PBE gives a 2D sheet of CoCrCl$_{6}$ (in the unit cell of TiCrCl$_{6}$) a calculated E$_{g}$ of 1.1 eV.